DFT results

B3LYP-D4/C-PCM with no outer waters predicts that the aqueous [Cu(C$_{4}$H$_{5}$NO$_{4}$)(H$_{2}$O)$_{3}$] complex (octahedral, doublet, ligand bound by 1 amine N and 2 carboxyl O; ligand, in any protonation state: iminodiacetate) has a bond length from Cu to the ligand's carboxyl O of 1.982 Å, a bond length from Cu to the ligand's amine N of 2.001 Å, a shortest bond length from Cu to water of 2.044 Å and a longest bond length from Cu to water of 2.511 Å.

B3LYP-D4/C-PCM with no outer waters predicts that aqueous [Cu(C3H2O4)(H2O)3] (square pyramidal, doublet, ligand bound by 2 carboxyl O; ligand, in any protonation state: malonate) has a bond length from Cu to the ligand's carboxyl O of 1.937 Å, a shortest bond length from Cu to water of 2.037 Å and a longest bond length from Cu to water of 2.301 Å.

B3LYP-D4/C-PCM with no outer waters predicts that aqueous [Cu(C2H3O2)(OH)(H2O)3] (square pyramidal, doublet, ligand bound by 1 carboxyl O; ligand, in any protonation state: acetate) has a bond length from Cu to the ligand's carboxyl O of 1.975 Å, a bond length from Cu to hydroxide of 1.891 Å, a shortest bond length from Cu to water of 2.051 Å and a longest bond length from Cu to water of 2.364 Å.

B3LYP-D4/C-PCM with no outer waters predicts that the aqueous [Cu(C$_{4}$H$_{2}$O$_{4}$)(H$_{2}$O)$_{3}$] complex (square pyramidal, doublet, ligand bound by 2 carboxyl O; ligand, in any protonation state: maleate) has a bond length from Cu to the ligand's carboxyl O of 1.936 Å, a shortest bond length from Cu to water of 2.043 Å and a longest bond length from Cu to water of 2.287 Å.